First-principles data

PbSnTe2 [Pmc21] by r2SCAN+rVV10 → cell volume per atom 33 Å^3/atom
SbO2F [I4/m] by r2SCAN+rVV10 → bulk modulus K 35 GPa